Calculated properties

ternary skutterudite Rh2Ge3Se3 (R-3) was studied in r2SCAN+rVV10, where its net magnetic moment equals 0.00 μB/atom.

SrMg5As4 (P-3m1) was studied in r2SCAN+rVV10, where its net magnetic moment equals 0.00 μB/atom.